First-principles data

Within r²SCAN, MoTa2 in I4/mmm is found to have a bulk modulus of 223 GPa. BeCd3S4 in I-42m was studied in r²SCAN, where its bulk modulus equals 68 GPa. Within r²SCAN, InZnON in Pca2_1 is found to have a bulk modulus of 137 GPa. Cs2TeSe3 in P2_1/c was studied in r²SCAN+rVV10, where its bulk modulus equals 11 GPa.